Simulation summary

[r²SCAN+rVV10] Pb2GeS4 (P2_1): theoretical direct band gap = 2.17 eV; vs measured: Pb2GeS4 (α, monoclinic, P21/c): band gap = 2.29 eV
[r²SCAN+rVV10] SrGaGeH (P3m1): D_calc = 5.08 g/cm³, formation energy with respect to competing phases = -51 meV per atom, cohesive energy per atom = 3.45 eV per atom
[r²SCAN+rVV10] SrSnP (P4/nmm): D_calc = 4.65 g/cm³, formation energy with respect to competing phases = -29 meV per atom, cohesive energy per atom = 3.88 eV per atom, electronic density of states at the Fermi level N(EF) = 0.27 per eV per atom
[r²SCAN] TiNb2 (P-3m1): D_calc = 7.31 g/cm³, cohesive energy per atom = 5.84 eV per atom, electronic density of states at the Fermi level N(EF) = 1.38 per eV per atom